When the decomposition of adsorbed NiO(Me-amd) to adsorbed Ni(Me-amd) and adsorbed O on nickel (111) (Me-amd: N,N'-dimethylacetamidinate) is calculated with rev-vdW-DF2, the stretched Ni-O bond length in the TS geometry (bond breaking) is 2.39 angstrom, the imaginary frequency of the transition state (magnitude, rigid slab) is 83 cm^-1, the net adsorbate charge at the transition state from Bader analysis is -0.96 e and the ΔE_ZPE‡ for the forward reaction is 0.02 eV.